Simulation summary

Within r²SCAN+rVV10, a tetragonal P4mm PbTiO3(001) ferroelectric capacitor with Cu(001) electrodes under short-circuit boundary conditions (16 cation planes thick, ending in TiO2 below and PbO above, fcc Cu strained to fit the film, abrupt single-domain model, polarized toward the top interface, planes counted from the interface that the polarization points away from) (remark: not checked against measurements; the electrode is strained by up to 8.7%) is found to have a mean Bader charge per cation in cation plane 7 of 2.30 e, a mean Bader charge per cation in cation plane 8 of 1.43 e, a mean Bader charge per cation in cation plane 9 of 2.30 e, a mean Bader charge per cation in cation plane 10 of 1.43 e, a mean Bader charge per cation in cation plane 11 of 2.30 e and a mean Bader charge per cation in cation plane 12 of 1.43 e. An O atom (bonded to 2 In and 1 Ga; 1.52 Å from the defect) at interstitial H (charge +1; as a hydroxyl; nearest metals Ga at 2.3 Å, Ga at 2.5 Å, In at 2.8 Å, Ga at 2.8 Å and In at 3.3 Å) in a-In-Ga-O (cation ratio In:Ga = 1:5) was studied in r²SCAN (remark: not checked against measurements; a learned potential made the glass; includes a lasting rearrangement of the glass; without the cell's charged background, about 0.2 eV higher per unit of positive charge; with the core hole its sign may differ), where its O 1s binding energy shift in the initial-state approximation, relative to the O mean in the pristine film equals -0.11 eV and its change in the atom's initial-state O 1s binding energy on introducing the defect equals 0.59 eV. [Ru(C2H3O2)3(H2O)3] dissolved in water (octahedral, doublet, ligand bound by 3 carboxyl O; ligand, in any protonation state: acetate) was studied in ωB97M-V/SMD//B3LYP-D4 with no outer waters, where its IAO net charge q(Ru) equals 1.35 e, its mean intrinsic atomic orbital charge per acetate ligand equals -0.56 e, its average net charge per water ligand from IAO population analysis equals 0.11 e, its IAO partial charge of the most positively charged hydrogen atom equals 0.431 e and its spin population on Ru equals 0.92. the aqueous conversion of [Ce(C2O4)(H2O)7]⁺ (capped square antiprismatic, doublet, ligand bound by 2 carboxyl O) to [Ce(C2O4)(H2O)6]⁺ (square antiprismatic, doublet, ligand bound by 2 carboxyl O) (balanced by liquid water; ligand, in any protonation state: oxalate) was studied in ωB97M-V/SMD//B3LYP-D4 with 12 explicit outer waters and a learned potential's vibrations (remark: not checked against measurements; unsure by about 10 kJ/mol), where its ΔG⦵ at 25 °C equals 9.0 kJ/mol. Within LAK on r²SCAN geometries, an O atom (bonded to 2 Ga and 1 Zn at 1.82 to 2.08 Å) in amorphous In-Ga-Zn oxide (In:Ga:Zn = 1:4:1) (defect-free, quenched sample 8) (remark: such values missed their lab check; a learned potential made the glass; the sign means little, as η is near 1) is found to have a NQCC C_Q for ¹⁷O of -3.64 MHz. the reaction CH3OH* → CH2OH* + H* on Ru(0001) precovered with 1.3 DMBD per nm² (1.59 nm² cell, dmbd: 2,3-dimethylbutadiene) was studied in harmonic transition-state theory on RPBE//rev-vdW-DF2 (remark: any barrier to entering the layer is left out), where its log10(sr) at 300 °C, with sr the reactive sticking coefficient without blocking by the layer equals -11.7. Within PBEsol ΔSCF on r²SCAN+rVV10 geometries, a C atom (in a molecule with no bond to the surface; bonded to 3 C and Ru; one of 2 alike) of intact adsorbed tricarbonyl(2,3-dimethylbutadiene)ruthenium on surface-hydroxylated (0001) α-Al2O3 (areal density of bridging OH = 15.3 nm⁻²) (coverage 0.73 per nm²) (remark: not checked against measurements) is found to have a core-level C 1s binding-energy shift (relative to C bonded to 3 C and Ru in gaseous Ru(dmbd)(CO)3) of -1.37 eV. Within a mean-field microkinetic model on rev-vdW-DF2 (worse than guessing on published processes), Ni2Al3 growth on the Al-terminated Ni2Al3(10-11) surface by thermal ALD with sequential pulses of Ni(iPr-MeAMD)2 and then Al(C2H5)3 (doses: 10 Pa for 2 s then 100 Pa for 10 s, with 5 s purges, iPr-amd: N,N'-diisopropylacetamidinate) (remark: this model missed its lab check; the precursor already loosens a ligand as it lands; the model has no sink for the precursor's carbon, so any that stays limits growth; saturation is unsure, as dense layers rebuild the surface; no growth of Ni2Al3, with solid AlN favoured; that may be false, as this functional puts deposition too far uphill) is found to have a net areal density of Al atoms added per cycle at 100 °C of 0.0050 atoms/nm² and a net areal density of Ni atoms added per cycle at 100 °C of 0.00 atoms/nm². the reaction SiH3CH3* → SiH2CH3* + H* on Si-terminated NiSi2(111) precovered with 15.6 Ni per nm² (1.15 nm² cell) was studied in harmonic transition-state theory on RPBE//rev-vdW-DF2, where its log10 of the forward rate constant in s⁻¹ at 200 °C equals 11.1, its log10 of the forward rate constant in s⁻¹ at 300 °C equals 11.3, its log10 of the forward rate constant in s⁻¹ at 400 °C equals 11.4, its log10 of the reverse reaction rate per site in s⁻¹ at unit coverages and 300 °C equals 13.1 and its log10 of the reaction probability per incident gas molecule at 300 °C equals 0.0. Within HSE06-D3(BJ)//r²SCAN+rVV10 with a ωB97M-V cluster correction, the etch step (*Ge)2(*GeI)GeI + H2O(g) → (*Ge)2(*GeI)Ge(OH) + HI(g) (H2O replacing I) on Ge(100)(2×1) with two I atoms per dimer (one on each Ge) (1.28 nm² cell) (remark: r2SCAN+rVV10 missed its lab check on barriers) is found to have an activation energy from the adsorbed state of 1.27 eV, a TS energy relative to isolated reactants of 0.96 eV, a reverse barrier height measured from the adsorbed product state of 0.50 eV and an overall Ea (max. rise from any state to a later one, incl. desorption) of 1.27 eV. Within r²SCAN, B-for-W substitution in amorphous Ni55W45 (mean over sites) (remark: not checked against measurements; a learned potential made the glass; only 1 site gave a value) is found to have a substitution energy relative to bulk B and bulk W of 0.92 eV. the dissociation of cyclo[C(CH2CO)CHCHCHCH]* into cyclo[C(CH2)CHCHCHCH]* and CO* on Ir(100) was studied in optB88-vdW//rev-vdW-DF2 (remark: not checked against measurements), where its reaction energy for separately adsorbed reactants and products equals -1.05 eV. Within HSE06 ΔSCF on r²SCAN geometries, a Mg–P defect pair (Mg_Si–P_Si) in 4H-silicon carbide (4H polytype, charge -1, on the Si site with 4 C at 1.88 to 1.89 Å, atom: C with 1 P at 1.73 Å, 2 Si at 1.85 to 1.86 Å and 1 Mg at 2.11 Å, 1.7 Å from the defect) (remark: such values missed their lab check) is found to have a C 1s core-level shift relative to the same site in the perfect crystal of -0.78 eV and a C 1s BE shift referenced to the mean over C sites in the pristine host of -0.81 eV. Within rev-vdW-DF2, an ordered monolayer of the sulfonic acid C12H26O3S (R-SO3H → RSO3* + H*, R = dodecyl, H* on a surface anion) on pristine GaN(10-10) (4.06 molecules per nm², 2 per cell) (remark: this kind of calculation missed its lab check; such changes were mostly too negative) is found to have a coating-induced work function change Δφ from the vacuum level shift under flat-band conditions of -0.10 eV. The etch step HCl(g) → Cl (on 1 Zr) + H (on 1 O) (HCl splitting its H-Cl bond, starting over Zr and O) on fluorinated monoclinic ZrO2(001), with 7.5 bridging F per nm² (1.07 nm² cell) was studied in r²SCAN+rVV10, where its vacuum-aligned HOMO level of the starting slab equals -8.13 eV, its lowest unoccupied level of the slab relative to the vacuum level before reaction equals -3.71 eV and its shift in the cell's outward dipole moment in the adsorbed-product state, referenced to the surface before the step equals -0.16 e Å. Within ωB97X-D3(BJ), the product complex of the gas-phase protolysis NiCp(NO) + HCl → NiCl(NO) + CpH (singlet) (remark: spin-contaminated) is found to have a d(H–C) for the bond formed by the reaction of 1.10 angstrom and a H-C Mayer bond order (bond formed by the reaction) of 0.91. Within r²SCAN, cobalt disilicide [Fm-3m, No. 225] (fluorite-type structure, under a constant hydrostatic tension of 2 GPa, in shear on (001) along [110], other stresses relaxed, stress and strain counted from the hydrostatic state) (remark: the structure may change to another form before the highest stress; past the first instability in r2SCAN) is found to have an effective elastic constant of the slowest sound wave at shear strain γ = 14.9% of -10.9 GPa, an effective elastic constant of the slowest sound wave at shear strain γ = 21% of -6.5 GPa and an effective elastic constant of the slowest sound wave at shear strain γ = 35% of -37.5 GPa. Within rev-vdW-DF2, an ordered monolayer of the phosphonic acid C12H11O3P (R-PO(OH)2 → RPO3H* + H*, R = biphenyl-4-yl, H* on a surface anion) on clean rutile SnO2(110) (3.11 molecules per nm², 2 per cell) (remark: this kind of calculation missed its lab check; sensitive to the slab's thickness; such changes were mostly too negative; a proton has passed between the heads, so the equation gives their average form) is found to have a coating-induced work function change Δφ from the vacuum level shift under flat-band conditions of -1.85 eV. Within GGA-PBEsol, Ruddlesden-Popper Sr5Ti4O13 ((001) film clamped to the lattice of LaNiO3, space group Ccce) (remark: not checked against measurements) is found to have a strain energy relative to the unstrained cell of 283.0 meV per formula unit, a ⟨σ∥⟩ (tension positive) of -7.2 GPa and an in-plane biaxial strain (tensile positive) of -2.32 %. An O atom (in C11H10Co2O5; bonded to C, and to Hf of the surface; one of 2 alike) of the adsorbed product of the step CCTBA → CO* + C11H10Co2O5* (CCTBA dissociates at its Co-C bond) on bare monoclinic HfO2(-111) (coverage 0.76 per nm²) was studied in HSE06 ΔSCF on r²SCAN+rVV10 geometries (remark: its lab check passed, but had no case like this; the product may have lower forms; less sure, as electrons probably drifted into a level that the hole pulls down), where its EB(O 1s) (adsorbate-free surface E_vac = 0, calibrated to one experimental line) equals 538.88 eV and its binding energy offset of the oxygen 1s photoemission peak from the substrate's own peak equals 3.39 eV. An O atom (bonded to 1 In, 1 Ga and 1 Zn; to 2 In, 1 Ga and 1 Zn without the defect; 3.69 Å from the defect) at an O vacancy holding two H (charge 0; as two H on metals; the missing O was bonded to 2 In and 2 Zn; nearest metals Zn at 1.8 Å, In at 2.2 Å, In at 2.4 Å, Zn at 2.6 Å and Ga at 3.3 Å) in amorphous In-Ga-Zn oxide (In:Ga:Zn = 1:1:2) was studied in r²SCAN (remark: not checked against measurements; a learned potential made the glass; with the core hole its sign may differ), where its O 1s binding energy shift in the initial-state approximation, relative to the O mean in the pristine film equals 0.14 eV and its change in the atom's initial-state O 1s binding energy on introducing the defect equals 0.02 eV. A Ga atom (bonded to 4 O; to 5 O without the defect; 2.50 Å from the defect) at an O vacancy holding two H (charge +2; as one H on metal and a hydroxyl; the missing O was bonded to 2 In, 1 Ga and 1 Zn; nearest metals Zn at 2.0 Å, In at 2.2 Å, In at 2.3 Å, Ga at 2.5 Å and In at 3.4 Å) in a-InGaZnO (In:Ga:Zn = 1:2:1) was studied in LAK on r²SCAN geometries (remark: such values missed their lab check; a learned potential made the glass), where its NQCC C_Q for Ga-71 equals 13.5 MHz. the gas-phase reaction RuI3 → RuI2 + I was studied in a collision-limit estimate on CCSD(T)//PBE0-D3(BJ) with Lindemann falloff (remark: not checked against measurements; the program warned about an electronic state; spin-orbit coupling is treated only roughly), where its log10 of the upper-bound first-order rate constant (s⁻¹) at 300 °C under 100 Pa of N2 equals -2.6. Within r²SCAN ΔSCF on r²SCAN+rVV10 geometries, a surface Al atom (bonded to 3 N, and to As of the adsorbate; 0.1 Å below the adsorbate-free surface's top heavy atom) beside intact adsorbed AsH3 on clean AlN(10-10) surface (coverage 1.08 per nm²) (remark: its lab check passed, but had no case like this; its calibration, in a metal, may not carry over; at best metastable, as a reacted form is lower) is found to have an EB(Al 2p3/2) (adsorbate-free surface E_vac = 0, calibrated to one experimental line) of 77.97 eV. Within r²SCAN+rVV10, a suspended 4-cation-layer-thick TiO2 membrane cut parallel to the (101) plane of anatase (I41/amd) (2×1 cell, with 1 × (O replaced by 2 Cl) on each face per 39 Å² cell) (remark: not checked against measurements) is found to have an E_surf (mean of both faces, relative to the crystal and free HCl and H2O at 0 K) of 0.4 J m⁻², a substitution energy per O replaced with 2 Cl, relative to the clean slab, with HCl as reactant and H2O as by-product (negative if exothermic) of -1.037 eV, a magnitude of the vacuum-level step across the film of 0.00 eV and an ionisation energy change ΔIE from the bare film (bulk band-edge reference, two-face average) of 1.05 eV. BAs (F-43m) at 6.25% Ge occupancy of the B site (2.3×10²¹ Ge atoms per cm³) (periodic array of neutral dopants, at the undoped r2SCAN lattice, no spin-orbit coupling) was studied in HSE06 on r²SCAN geometries (remark: not checked against measurements), where its ratio of free-electron concentration to dopant concentration equals 1 and its computed EC − EV of the undoped host equals 1.825 eV. Ni at the Σ7 (321)[-111] symmetric tilt grain boundary in fcc Rh (substituting on the most compressed Rh site, one solute atom per 0.81 nm²) was studied in r²SCAN (remark: this method missed its lab check), where its dopant or impurity segregation energy, bulk Rh substitutional site as zero (negative if trapped) equals -0.06 eV. the reaction 4 Al(CH3CH(CH2)CH3)3(g) + Cu(acac)2(g) → CuAl2(s) + 2 Al(CH3CH(CH2)CH3)2(acac)(g) + 4 CH3CH(CH3)CH3(g) + 4 CH3C(CH2)CH3(g) (acac: acetylacetonate) was studied in optB88-vdW//rev-vdW-DF2 (remark: this method missed its lab check, putting depositions too far uphill), where its reaction energy (electronic) equals -5.39 eV, its ΔrG at 200 °C, pi = 1 bar for every gas equals -8.95 eV, its ΔrG at 300 °C, pi = 1 bar for every gas equals -9.66 eV and its ΔrG at 400 °C, pi = 1 bar for every gas equals -10.35 eV. an extra La atom in amorphous TaC (relaxed from the largest voids, mean over sites) was studied in PBEsol on r²SCAN geometries (remark: not checked against measurements; a learned potential made the glass; an estimate, as the glass settled further at some sites; the glass settled further at some sites), where its E_sol vs. bulk La equals -0.71 eV. Within optB88-vdW//rev-vdW-DF2, CoH(PF3)4* → Co(PF3)4* + H* on Co/Si-terminated CoSi(100) with 10.2 H/nm² preadsorbed (1.56 nm² cell) (remark: the same calculation in rev-vdW-DF2 missed its lab check on clean surfaces' barriers; the barrier may be too high, as the path starts above the reactants' lowest state; no saddle, and the path may rise further) is found to have an energy barrier of the proposed pathway from the adsorbed reactant of 0.54 eV and an energy of the highest point on the proposed path relative to the gas-phase reactant of -0.27 eV. the gas-phase conversion of Al(C2H5)3 to Al(C2H5)2Br via protonolysis by HBr with release of C2H6 was studied in PBE0-D3(BJ)//ωB97X-D3(BJ) (remark: the same calculation in ωB97M-V missed its lab check on activation energies), where its enthalpy of the singlet transition state relative to the separated reactants at 298 K equals -23.4 kJ/mol. Within harmonic transition-state theory on r²SCAN+rVV10//rev-vdW-DF2, the reaction Ti(N(CH3)2)2Cl2* → Ti(CH3NCH2)(N(CH3)2)Cl2* + H* on Al-terminated Al3Ti(110) precovered with 7.1 CH3 per nm² (1.4 nm² cell) (remark: the same calculation in rev-vdW-DF2 missed its lab check on clean surfaces' barriers; an adsorbed state may be short-lived; the layer has a lower arrangement that the search missed; the program warned about an electronic state; the search may have missed a lower arrangement of the layer; the layer is metastable; may be too fast, as any rise to the separated fragments isn't counted) is found to have a log10 of the forward rate constant in s⁻¹ at 200 °C of -7.2, a log10 of the forward rate constant in s⁻¹ at 300 °C of -3.8 and a log10 of the forward rate constant in s⁻¹ at 400 °C of -1.5.